| crystal | case | theory | remark | log10 vapour pressure (Pa) at -50 °C | log10 vapour pressure (Pa) at 0 °C | log10 vapour pressure (Pa) at 25 °C | log10 vapour pressure (Pa) at 50 °C | subl. temp. (VP = 1 mmHg) [K] |
|---|---|---|---|---|---|---|---|---|
| solid C8H18Ge2 (SMILES [CH3][Ge]([CH3])([CH3])[C]#[C][Ge]([CH3])([CH3])[CH3]) | molecular crystal, SG P21/c, 2 f.u./primitive cell, hypothetical packing modeled on the Si analog | r²SCAN-D4//rev-vdW-DF2 | the same calculation in rev-vdW-DF2 missed its lab check on differences between like compounds; melting and decomposition are ignored; a very soft mode may overstate the entropy and pressure | 0.0 | 3.0 | 4.2 | 5.1 | 256 |